Relaxed structures from a DFT study of a C vacancy near the interface of nitrided SiO2 on the polar faces of 4H-SiC

They can include metastable forms and reference structures, such as a clean host or a free molecule. Learned potentials proposed many of the starting structures, and made any amorphous part.

A periodic cell (C82H3N13O62Si122), relaxed in r2SCAN:
282
Lattice="11.0972 0 0 -0.4268 11.089 0 -0.4669 -0.38 26.8402" pbc="T T T"
C 7.982 0.681 0.548
C 2.022 2.037 0.716
C 3.281 7.267 0.693
C 0.202 7.925 0.686
C 10.124 2.919 0.8
C 6.335 6.492 0.757
N 5.001 1.353 0.927
C 1.209 5.033 0.862
N 8.367 8.763 0.891
N 5.4 9.543 0.87
N 2.444 10.227 0.943
N 10.538 10.949 0.901
N 7.088 3.582 0.976
N 4.19 4.257 0.971
N 9.239 5.799 1.006
Si 9.725 1.113 1.314
Si 5.022 7.83 1.282
Si 1.987 8.528 1.333
Si 10.039 9.266 1.298
Si 7.097 9.986 1.259
Si 1.572 0.302 1.362
Si 6.676 1.877 1.358
Si 3.754 2.563 1.366
Si 0.759 3.307 1.429
Si 8.769 4.111 1.435
Si 5.837 4.752 1.437
Si 2.941 5.489 1.42
Si 8.041 7.052 1.407
Si 4.133 10.734 1.365
Si -0.168 6.224 1.461
C 9.679 1.109 3.221
C 4.988 7.748 3.198
C 1.984 8.47 3.228
C 10.117 9.216 3.212
C 7.12 10.007 3.192
C 1.573 0.353 3.252
C 6.704 1.83 3.252
C 3.709 2.564 3.263
C 0.74 3.305 3.296
C 8.823 4.061 3.303
C 5.85 4.803 3.304
C 2.879 5.534 3.286
C -0.131 6.258 3.31
C 7.973 7.033 3.281
C 4.135 10.709 3.252
Si 6.265 0.115 3.889
Si 3.281 0.843 3.898
Si 0.296 1.576 3.894
Si 8.401 2.326 3.899
Si 5.421 3.065 3.905
Si 2.449 3.8 3.912
Si 10.54 4.532 3.921
Si 7.551 5.304 3.925
Si 4.577 6.038 3.903
Si 1.582 6.751 3.891
Si 9.684 7.514 3.904
Si 6.693 8.275 3.863
Si 3.704 8.981 3.862
Si 0.713 9.714 3.872
Si 8.828 10.463 3.853
C 6.258 0.112 5.799
C 3.283 0.846 5.795
C 0.299 1.572 5.792
C 8.406 2.321 5.796
C 5.428 3.07 5.796
C 2.444 3.8 5.794
C 10.541 4.533 5.799
C 7.553 5.301 5.807
C 4.575 6.04 5.792
C 1.576 6.742 5.768
C 9.683 7.512 5.791
C 6.689 8.262 5.772
C 3.701 8.976 5.768
C 0.718 9.707 5.769
C 8.823 10.457 5.763
Si 1.585 0.332 6.416
Si 9.688 1.082 6.41
Si 6.698 1.834 6.429
Si 3.724 2.573 6.417
Si 0.733 3.303 6.411
Si 8.827 4.056 6.411
Si 5.847 4.803 6.424
Si 2.869 5.529 6.401
Si -0.137 6.269 6.396
Si 7.973 7.03 6.418
Si 4.989 7.764 6.415
Si 1.993 8.461 6.377
Si 10.107 9.237 6.411
Si 7.114 9.977 6.42
Si 4.117 10.698 6.431
C 1.977 8.409 8.237
C 1.6 0.317 8.315
C 9.696 1.079 8.297
C 6.696 1.84 8.322
C 3.733 2.58 8.298
C 0.739 3.303 8.293
C 8.822 4.065 8.285
C 5.846 4.809 8.315
C 2.874 5.522 8.279
C -0.149 6.267 8.271
C 7.976 7.035 8.313
C 4.986 7.768 8.307
C 10.11 9.247 8.306
C 7.106 9.982 8.321
C 4.101 10.694 8.351
Si 2.045 2.048 8.907
Si 10.096 2.819 8.877
Si 7.126 3.579 8.945
Si 4.145 4.308 8.948
Si 1.159 5.069 8.883
Si 9.256 5.786 8.929
Si 6.267 6.543 8.944
Si 3.284 7.235 8.916
Si 0.264 7.98 8.911
Si 8.4 8.768 8.946
Si -0.092 -0.126 8.966
Si 7.987 0.616 8.951
Si 4.983 1.345 8.961
Si 5.387 9.491 8.977
Si 2.385 10.065 8.968
C 10.099 2.844 10.729
C 1.164 5.118 10.746
C 2.073 2.112 10.767
C 7.145 3.619 10.841
C 9.267 5.814 10.832
C 6.271 6.582 10.841
C 3.28 7.272 10.821
C 0.25 8.015 10.818
C 8.395 8.814 10.842
C 0.016 -0.096 10.877
C 8.017 0.646 10.852
C 5.01 1.425 10.856
C 4.155 4.363 10.86
C 5.303 9.55 10.883
Si 0.738 3.351 11.169
Si 1.979 8.534 11.305
Si 8.872 4.08 11.447
Si 7.989 7.073 11.44
Si 9.768 1.15 11.462
Si 6.726 1.898 11.466
Si 3.724 2.653 11.488
Si 5.872 4.855 11.485
Si 2.84 5.562 11.481
Si -0.124 6.288 11.476
Si 4.964 7.786 11.492
Si 10.13 9.304 11.479
Si 7.077 10.036 11.479
Si 1.778 0.474 11.638
Si 4.01 10.889 11.586
C 0.742 3.364 12.896
C 6.702 1.92 13.337
C 8.001 7.091 13.305
C 1.983 8.592 13.262
C 9.743 1.203 13.355
C 3.699 2.655 13.408
C 8.912 4.087 13.369
C 5.909 4.87 13.401
C 2.829 5.551 13.415
C -0.124 6.298 13.427
C 4.963 7.758 13.411
C 10.121 9.346 13.387
C 7.112 10.042 13.366
C 4.157 10.777 13.449
C 1.598 0.488 13.602
Si 0.362 1.893 13.947
Si 8.426 2.395 13.944
Si 2.218 3.789 13.909
Si -0.364 4.433 13.911
Si 7.667 5.366 13.931
Si 3.687 9.033 13.911
Si 6.279 0.201 13.994
Si 5.44 3.169 14.013
Si 1.572 6.792 14.035
Si 9.679 7.621 13.956
Si 6.695 8.293 13.977
Si 8.816 10.585 13.956
Si 3.346 0.944 14.1
Si 4.553 6.003 14.058
Si 0.725 9.796 14.065
C 0.739 3.376 15.219
O 7.948 5.491 15.549
H 6.697 8.269 15.459
O 3.471 8.952 15.529
O 8.43 2.228 15.587
O 8.58 10.768 15.596
N 6.341 0.458 15.738
O 3.668 1.04 15.719
O 4.543 5.712 15.701
N 9.506 7.813 15.67
N 5.414 3.151 15.775
N 1.631 6.836 15.828
N 0.745 9.453 15.809
Si 7.967 0.794 16.223
Si 5.108 1.521 16.343
H 0.723 3.365 16.308
Si 2.133 8.463 16.292
Si 8.989 6.358 16.433
Si 5.02 4.539 16.744
O 10.36 5.481 16.692
Si -0.615 8.811 16.695
Si 0.619 6.288 17.156
O 6.133 5.216 17.718
O 0.049 7.718 17.713
O 7.976 0.906 17.802
O 3.928 3.969 17.847
O 8.244 6.808 17.766
O 2.613 8.442 17.814
O 9.778 9.724 17.832
O 4.974 1.58 17.961
Si 6.893 6.382 18.531
O 1.169 5.682 18.584
O 5.978 7.71 18.69
O 0.304 0.679 18.839
Si 4.026 2.635 18.782
O 2.552 2.008 18.987
Si 10.033 10.496 19.225
Si 7.651 0.411 19.297
O 6.054 10.369 19.33
Si 2.488 8.871 19.352
O 2.091 10.438 19.366
Si 1.748 0.76 19.579
Si 5.556 8.866 19.743
O 9.029 -0.223 19.816
O 7.45 5.826 19.935
Si 0.698 6.39 20.012
O 3.966 8.802 19.991
O 10.156 6.23 20.111
O 1.454 7.848 20.083
O 7.429 1.754 20.163
O 4.644 2.869 20.247
O -0.352 9.817 20.554
Si 8.819 5.539 20.753
O 8.942 3.912 20.882
O 6.247 8.462 21.141
O 1.44 0.87 21.181
Si 7.941 2.725 21.367
O 1.205 5.662 21.377
Si 5.147 2.632 21.762
Si 0.227 10.675 21.829
O 6.571 3.39 21.943
O 5.444 1.079 22.149
O 8.577 6.164 22.215
O 7.596 10.441 22.172
O 8.682 1.846 22.513
Si 6.612 9.214 22.507
O 10.538 0.036 22.774
O 4.001 3.115 22.777
O 1.277 9.899 22.792
Si 8.986 0.332 23.011
Si 1.298 5.779 22.984
O 5.303 9.808 23.239
O 2.348 6.92 23.441
Si 5.281 0.239 23.525
O 1.838 4.369 23.532
Si 7.729 6.618 23.491
O 7.337 8.172 23.462
O 6.394 5.713 23.661
O -0.097 6.113 23.722
O 3.721 0.231 23.866
Si 3.184 3.661 24.046
Si 2.044 10.355 24.153
O 8.637 0.009 24.578
O 4.59 7.316 24.703
O 6.145 0.856 24.771
O 4.194 4.684 24.789
Si 5.298 5.86 24.83
O 8.637 6.525 24.805
Si 2.991 7.519 24.79
O 2.58 9.057 24.929
O 1.507 0.124 25.118
O 2.638 2.536 25.075
Si 10.127 6.036 25.085
O -0.06 2.144 25.209
O 8.261 2.36 25.354
Si 7.602 0.853 25.515
O 9.979 4.455 25.455
Si 1.419 1.642 25.68
Si 9.729 2.898 25.822
O 2.518 6.694 26.114
O -0.29 7.127 26.114
O 6.135 5.85 26.206
H 0.784 4.654 26.612

A periodic cell (C82H3N13O62Si122), relaxed in r2SCAN:
282
Lattice="11.0972 0 0 -0.4268 11.089 0 -0.4669 -0.38 26.8402" pbc="T T T"
C 8.011 0.712 0.543
C 2.051 2.068 0.717
C 3.311 7.298 0.696
C 0.234 7.957 0.691
C 10.154 2.949 0.8
C 6.365 6.526 0.756
N 5.032 1.391 0.923
C 1.241 5.067 0.871
N 8.405 8.795 0.884
N 5.433 9.576 0.863
N 2.476 10.26 0.942
N 10.57 10.979 0.899
N 7.123 3.623 0.97
N 4.219 4.298 0.975
N 9.28 5.835 1.01
Si 7.133 10.016 1.249
Si 9.756 1.145 1.309
Si 6.708 1.917 1.348
Si 5.053 7.863 1.279
Si 2.02 8.561 1.333
Si 10.075 9.297 1.299
Si 1.603 0.333 1.364
Si 3.783 2.601 1.363
Si 0.789 3.341 1.431
Si 8.805 4.148 1.434
Si 5.869 4.789 1.438
Si 2.969 5.526 1.432
Si 8.077 7.086 1.403
Si 4.166 10.769 1.359
Si -0.129 6.26 1.475
C 9.716 1.144 3.215
C 6.742 1.873 3.235
C 5.021 7.783 3.196
C 2.021 8.509 3.231
C 10.157 9.248 3.213
C 7.163 10.037 3.176
C 4.173 10.746 3.246
C 1.607 0.387 3.253
C 3.739 2.605 3.26
C 0.774 3.343 3.3
C 8.863 4.101 3.302
C 5.884 4.84 3.304
C 2.908 5.577 3.301
C -0.089 6.298 3.327
C 8.009 7.067 3.279
Si 8.871 10.496 3.843
Si 6.317 0.154 3.859
Si 3.316 0.883 3.888
Si 0.333 1.613 3.893
Si 8.441 2.365 3.887
Si 5.454 3.101 3.897
Si 2.48 3.843 3.92
Si 10.579 4.572 3.932
Si 7.585 5.339 3.923
Si 4.61 6.073 3.907
Si 1.621 6.803 3.92
Si 9.718 7.548 3.91
Si 6.728 8.307 3.856
Si 3.739 9.017 3.859
Si 0.753 9.749 3.88
C 6.331 0.156 5.746
C 8.875 10.489 5.749
C 3.324 0.887 5.781
C 0.342 1.613 5.792
C 8.453 2.364 5.779
C 5.461 3.104 5.787
C 2.475 3.852 5.805
C 10.584 4.58 5.814
C 7.585 5.333 5.805
C 4.605 6.074 5.794
C 1.619 6.816 5.817
C 9.716 7.546 5.799
C 6.723 8.292 5.766
C 3.744 9.019 5.766
C 0.76 9.748 5.781
Si 1.627 0.372 6.416
Si 9.727 1.117 6.395
Si 6.747 1.874 6.398
Si 3.752 2.615 6.41
Si 0.769 3.342 6.424
Si 8.866 4.096 6.409
Si 5.877 4.834 6.421
Si 2.902 5.583 6.43
Si -0.097 6.318 6.424
Si 8.004 7.058 6.419
Si 5.02 7.794 6.412
Si 2.045 8.545 6.442
Si 10.149 9.267 6.415
Si 7.168 10.011 6.387
Si 4.201 10.751 6.362
C 4.254 10.767 8.217
C 1.644 0.355 8.316
C 9.731 1.106 8.275
C 6.755 1.885 8.286
C 3.75 2.619 8.291
C 0.768 3.337 8.313
C 8.857 4.101 8.283
C 5.864 4.832 8.311
C 2.895 5.588 8.315
C -0.103 6.326 8.303
C 7.999 7.051 8.314
C 5.01 7.788 8.303
C 10.149 9.265 8.311
C 7.175 10.004 8.28
C 2.048 8.562 8.366
Si -0.077 -0.111 8.948
Si 8.018 0.638 8.923
Si 5.047 1.402 8.895
Si 2.063 2.063 8.921
Si 10.117 2.841 8.874
Si 7.156 3.61 8.931
Si 1.182 5.1 8.909
Si 9.288 5.816 8.94
Si 6.282 6.557 8.944
Si 8.437 8.775 8.937
Si 5.474 9.504 8.9
Si 4.154 4.344 8.954
Si 3.298 7.317 8.984
Si 0.322 8.044 8.972
Si 2.621 10.301 8.971
C 10.082 2.826 10.724
C 7.979 0.637 10.82
C 4.997 1.398 10.786
C 2.052 1.95 10.79
C 7.131 3.605 10.825
C 1.158 5.08 10.773
C 9.255 5.796 10.844
C 6.243 6.551 10.843
C 8.382 8.77 10.833
C 5.415 9.486 10.798
C -0.151 -0.125 10.851
C 4.118 4.348 10.865
C 3.219 7.376 10.896
C 0.227 8.004 10.878
Si 0.735 3.28 11.175
Si 4.083 10.728 11.247
Si 9.692 1.139 11.445
Si 6.692 1.879 11.423
Si 8.855 4.059 11.444
Si 7.962 7.042 11.445
Si 7.099 10.006 11.439
Si 3.687 2.59 11.464
Si 5.845 4.824 11.481
Si 2.813 5.581 11.514
Si -0.14 6.255 11.509
Si 4.956 7.778 11.495
Si 10.066 9.261 11.493
Si 1.523 0.211 11.633
Si 1.829 8.602 11.612
C 0.709 3.308 12.898
C 4.036 10.694 13.229
C 9.689 1.162 13.344
C 6.645 1.88 13.288
C 7.965 7.052 13.313
C 7.066 10.005 13.321
C 3.659 2.602 13.372
C 8.872 4.038 13.366
C 5.876 4.827 13.398
C 2.797 5.502 13.45
C 4.933 7.73 13.422
C 10.071 9.3 13.411
C -0.16 6.238 13.465
C 1.901 8.458 13.462
C 1.523 0.405 13.582
Si 6.188 0.151 13.879
Si 0.315 1.835 13.94
Si 8.364 2.344 13.925
Si 2.186 3.727 13.904
Si -0.405 4.372 13.916
Si 7.633 5.321 13.935
Si 3.63 8.981 13.928
Si 8.758 10.544 13.948
Si 3.284 0.875 13.987
Si 5.389 3.12 13.986
Si 9.641 7.569 13.981
Si 6.663 8.265 13.974
Si 4.527 5.963 14.065
Si 1.531 6.709 14.129
Si 0.664 9.732 14.146
C 0.7 3.31 15.219
H 6.689 8.274 15.455
N 6.235 0.38 15.637
O 3.606 0.94 15.607
O 8.327 2.163 15.564
O 7.927 5.435 15.552
O 3.454 8.968 15.562
O 8.499 10.71 15.583
N 5.344 3.089 15.748
O 4.543 5.677 15.708
N 9.48 7.753 15.695
N 1.608 6.779 15.904
N 0.695 9.415 15.884
Si 7.852 0.72 16.173
Si 5.016 1.445 16.274
H 0.681 3.295 16.308
Si 2.112 8.431 16.317
Si 8.961 6.296 16.453
Si 4.994 4.482 16.737
O 10.333 5.424 16.734
Si 10.436 8.747 16.744
Si 0.586 6.237 17.214
O 6.103 5.149 17.73
O 7.823 0.826 17.752
O 3.895 3.915 17.831
O 8.197 6.751 17.773
O -0.006 7.659 17.769
O 2.581 8.408 17.842
O 4.87 1.49 17.892
O 9.696 9.656 17.861
Si 6.85 6.328 18.545
O 1.147 5.636 18.633
Si 3.972 2.568 18.744
O 5.93 7.653 18.715
O 0.27 0.618 18.803
O 2.486 1.975 18.948
Si 9.979 10.465 19.228
Si 7.58 0.378 19.276
Si 2.451 8.839 19.379
O 6.007 10.316 19.359
O 2.064 10.408 19.392
Si 1.702 0.725 19.559
O 8.985 -0.194 19.791
Si 5.514 8.812 19.771
O 7.415 5.799 19.957
Si 0.666 6.363 20.044
O 3.925 8.754 20.025
O 7.365 1.739 20.118
O 10.126 6.202 20.129
O 1.408 7.827 20.112
O 4.598 2.772 20.211
O -0.412 9.809 20.572
Si 8.791 5.505 20.761
O 8.911 3.875 20.857
O 1.389 0.868 21.157
O 6.204 8.419 21.172
Si 7.889 2.701 21.326
O 1.183 5.637 21.403
Si 5.109 2.607 21.733
Si 0.192 10.679 21.83
O 6.523 3.388 21.888
O 7.605 10.394 22.148
O 5.437 1.071 22.161
O 8.576 6.114 22.234
O 8.613 1.819 22.481
Si 6.606 9.189 22.518
O 3.967 3.119 22.741
O 10.518 0.058 22.782
O 1.256 9.917 22.791
Si 8.955 0.319 22.99
Si 1.293 5.778 23.005
O 5.326 9.815 23.276
O 2.358 6.912 23.44
Si 5.285 0.242 23.544
Si 7.736 6.596 23.505
O 7.342 8.149 23.466
O 1.824 4.37 23.569
O 6.404 5.691 23.671
O -0.094 6.141 23.738
O 3.722 0.223 23.87
Si 3.186 3.66 24.038
Si 2.036 10.357 24.152
O 8.606 0.004 24.558
O 4.599 7.316 24.687
O 6.14 0.886 24.785
O 4.205 4.676 24.776
Si 5.302 5.858 24.829
O 8.641 6.526 24.823
Si 3.001 7.521 24.784
O 2.572 9.054 24.918
O 1.512 0.128 25.129
O 2.666 2.526 25.069
Si 10.137 6.055 25.103
O -0.036 2.159 25.209
O 8.293 2.367 25.344
Si 7.609 0.873 25.51
O 10.005 4.47 25.463
Si 1.439 1.651 25.683
Si 9.755 2.913 25.821
O 2.544 6.705 26.12
O -0.272 7.151 26.122
O 6.139 5.865 26.206
H 0.817 4.694 26.62

A periodic cell (C82H3N13O62Si122, charge +1, net moment 1 μB), relaxed in r2SCAN:
282
Lattice="11.0972 0 0 -0.4268 11.089 0 -0.4669 -0.38 26.8402" pbc="T T T"
C 7.996 0.711 0.543
C 2.036 2.067 0.714
C 3.296 7.297 0.692
C 0.219 7.957 0.685
C 10.14 2.948 0.797
C 6.353 6.524 0.753
N 5.017 1.388 0.923
C 1.227 5.066 0.866
N 8.387 8.794 0.885
N 5.417 9.575 0.864
N 2.461 10.259 0.942
N 10.554 10.979 0.898
N 7.107 3.619 0.972
N 4.205 4.294 0.974
N 9.263 5.833 1.009
Si 7.117 10.016 1.244
Si 9.74 1.144 1.303
Si 6.693 1.913 1.344
Si 5.039 7.861 1.27
Si 2.005 8.559 1.325
Si 10.058 9.297 1.29
Si 1.587 0.333 1.355
Si 3.768 2.599 1.355
Si 0.774 3.34 1.423
Si 8.789 4.145 1.428
Si 5.854 4.787 1.432
Si 2.956 5.524 1.423
Si 8.061 7.085 1.398
Si 4.151 10.768 1.353
Si -0.146 6.258 1.464
C 1.59 0.387 3.249
C 9.697 1.142 3.213
C 6.724 1.869 3.239
C 5.006 7.781 3.193
C 2.005 8.506 3.228
C 10.138 9.247 3.21
C 7.144 10.036 3.179
C 4.156 10.743 3.245
C 3.725 2.602 3.257
C 0.758 3.343 3.295
C 8.845 4.098 3.3
C 5.868 4.837 3.303
C 2.894 5.573 3.296
C -0.107 6.296 3.32
C 7.993 7.065 3.278
Si 3.724 9.014 3.849
Si 8.852 10.495 3.838
Si 6.296 0.151 3.86
Si 3.3 0.881 3.879
Si 0.313 1.613 3.88
Si 8.422 2.362 3.883
Si 5.439 3.099 3.892
Si 2.465 3.839 3.91
Si 10.56 4.57 3.921
Si 7.569 5.337 3.917
Si 4.595 6.072 3.899
Si 1.604 6.796 3.903
Si 9.702 7.547 3.901
Si 6.712 8.306 3.85
Si 0.734 9.747 3.865
C 6.304 0.151 5.761
C 3.306 0.885 5.78
C 0.316 1.616 5.781
C 8.43 2.361 5.783
C 5.444 3.102 5.788
C 2.459 3.846 5.801
C 10.564 4.578 5.808
C 7.57 5.332 5.804
C 4.591 6.072 5.793
C 1.601 6.803 5.803
C 9.701 7.545 5.795
C 6.707 8.291 5.767
C 3.727 9.014 5.764
C 0.74 9.746 5.773
C 8.853 10.488 5.751
Si 1.599 0.378 6.383
Si 9.705 1.117 6.388
Si 6.725 1.871 6.402
Si 3.739 2.612 6.403
Si 0.75 3.343 6.409
Si 8.847 4.093 6.403
Si 5.863 4.833 6.415
Si 2.888 5.575 6.414
Si -0.115 6.314 6.409
Si 7.99 7.057 6.412
Si 5.007 7.791 6.405
Si 2.024 8.528 6.405
Si 10.13 9.266 6.404
Si 7.146 10.007 6.39
Si 4.172 10.744 6.364
C 1.606 0.371 8.287
C 9.709 1.108 8.277
C 6.727 1.876 8.3
C 3.74 2.614 8.293
C 0.751 3.34 8.303
C 8.841 4.098 8.283
C 5.855 4.831 8.311
C 2.885 5.579 8.304
C -0.119 6.321 8.295
C 7.989 7.052 8.313
C 5 7.787 8.306
C 2.023 8.53 8.331
C 10.132 9.268 8.308
C 7.147 10.003 8.293
C 4.201 10.752 8.255
Si -0.099 -0.105 8.934
Si 8.001 0.637 8.925
Si 5.019 1.388 8.911
Si 2.048 2.079 8.898
Si 10.103 2.844 8.868
Si 7.142 3.606 8.931
Si 4.15 4.341 8.947
Si 1.172 5.102 8.896
Si 9.276 5.815 8.933
Si 6.278 6.555 8.941
Si 0.302 8.037 8.948
Si 8.421 8.778 8.935
Si 5.443 9.502 8.916
Si 2.515 10.266 8.854
Si 3.296 7.298 8.957
C 10.084 2.836 10.723
C -0.106 -0.11 10.848
C 7.986 0.637 10.829
C 4.978 1.376 10.814
C 2.054 2.014 10.773
C 7.131 3.603 10.83
C 1.163 5.099 10.764
C 9.267 5.808 10.841
C 6.261 6.554 10.844
C 8.398 8.783 10.836
C 5.391 9.489 10.825
C 4.134 4.345 10.863
C 3.255 7.329 10.875
C 0.264 8.032 10.864
Si 0.726 3.318 11.169
Si 9.703 1.152 11.45
Si 6.7 1.879 11.441
Si 8.859 4.068 11.446
Si 7.978 7.051 11.447
Si 4.146 10.744 11.419
Si 3.696 2.609 11.477
Si 5.858 4.829 11.487
Si 2.827 5.555 11.511
Si -0.129 6.267 11.507
Si 4.977 7.762 11.505
Si 10.093 9.28 11.496
Si 7.11 10.011 11.457
Si 1.533 0.378 11.613
Si 1.915 8.472 11.578
C 0.723 3.326 12.894
C 9.709 1.173 13.346
C 6.664 1.888 13.305
C 7.983 7.062 13.312
C 7.087 10.013 13.339
C 4.085 10.71 13.313
C 3.675 2.615 13.382
C 8.887 4.052 13.367
C 5.892 4.836 13.401
C 2.812 5.51 13.444
C 4.952 7.731 13.425
C 1.941 8.485 13.422
C 10.094 9.315 13.403
C -0.141 6.256 13.458
C 1.56 0.422 13.557
Si 6.232 0.167 13.934
Si 0.329 1.853 13.937
Si 8.386 2.36 13.937
Si 2.199 3.741 13.909
Si -0.391 4.388 13.918
Si 7.649 5.334 13.941
Si 3.666 8.982 13.948
Si 3.313 0.898 14.023
Si 5.41 3.134 14.004
Si 9.658 7.584 13.981
Si 6.685 8.269 13.985
Si 8.781 10.556 13.958
Si 4.542 5.966 14.073
Si 1.548 6.719 14.126
Si 0.688 9.743 14.123
C 0.717 3.319 15.219
H 6.698 8.272 15.464
O 3.627 0.963 15.637
O 8.362 2.183 15.572
O 7.942 5.454 15.552
O 3.469 8.961 15.568
O 8.528 10.732 15.589
N 6.271 0.404 15.677
O 4.544 5.683 15.709
N 9.491 7.777 15.689
N 5.365 3.106 15.76
N 1.623 6.794 15.891
N 0.719 9.426 15.855
Si 7.893 0.745 16.203
Si 5.043 1.467 16.306
H 0.7 3.297 16.307
Si 2.125 8.44 16.327
Si 8.973 6.32 16.456
O 10.347 5.446 16.716
Si 10.454 8.774 16.734
Si 5.005 4.499 16.752
Si 0.598 6.253 17.211
O 6.119 5.175 17.725
O 0.016 7.683 17.749
O 7.872 0.857 17.777
O 3.905 3.93 17.838
O 8.208 6.78 17.77
O 2.594 8.414 17.846
O 9.733 9.691 17.847
O 4.895 1.517 17.917
Si 6.862 6.352 18.549
O 1.155 5.652 18.626
O 5.939 7.675 18.709
O 0.274 0.649 18.825
Si 3.985 2.59 18.767
O 2.503 1.988 18.963
Si 9.996 10.479 19.235
Si 7.599 0.388 19.295
O 6.012 10.338 19.347
Si 2.46 8.853 19.386
O 2.065 10.42 19.374
Si 1.713 0.74 19.574
O 8.991 -0.221 19.798
Si 5.524 8.834 19.768
O 7.429 5.811 19.952
Si 0.676 6.372 20.048
O 3.935 8.775 20.025
O 7.39 1.746 20.14
O 10.136 6.213 20.124
O 1.418 7.836 20.108
O 4.616 2.808 20.225
O -0.39 9.814 20.569
Si 8.801 5.519 20.766
O 8.921 3.892 20.869
O 1.411 0.867 21.173
O 6.223 8.439 21.162
Si 7.907 2.714 21.347
O 1.192 5.643 21.402
Si 5.121 2.622 21.748
Si 0.204 10.677 21.837
O 6.539 3.395 21.909
O 5.435 1.079 22.159
O 8.577 6.14 22.23
O 7.597 10.419 22.159
O 8.637 1.834 22.499
Si 6.605 9.204 22.518
O 10.523 0.053 22.782
O 3.975 3.128 22.753
O 1.26 9.908 22.798
Si 8.965 0.328 23.001
Si 1.296 5.783 23.005
O 5.312 9.816 23.263
O 2.358 6.92 23.441
Si 5.278 0.245 23.538
Si 7.731 6.612 23.502
O 7.338 8.165 23.469
O 1.826 4.376 23.57
O 6.399 5.705 23.666
O -0.096 6.142 23.733
O 3.716 0.23 23.87
Si 3.185 3.666 24.044
Si 2.036 10.358 24.157
O 8.616 0.012 24.569
O 4.596 7.322 24.705
O 6.136 0.881 24.781
O 4.202 4.683 24.787
Si 5.301 5.863 24.83
O 8.636 6.533 24.82
Si 2.998 7.527 24.787
O 2.574 9.06 24.93
O 1.507 0.13 25.129
O 2.659 2.533 25.074
Si 10.13 6.058 25.094
O -0.048 2.161 25.206
O 8.276 2.375 25.347
Si 7.601 0.875 25.506
O 9.995 4.475 25.463
Si 1.429 1.654 25.676
Si 9.742 2.917 25.814
O 2.528 6.705 26.119
O -0.281 7.152 26.119
O 6.142 5.861 26.207
H 0.803 4.693 26.616
